Calculations on Ga2AlInO6 (R3, No. 146) with RPBE (remark: doubtful: it includes the strain energy of another functional's geometry) yield an energy of mixing from GaAlO3 and GaInO3 in the R-3 structure of 26.35 meV/atom.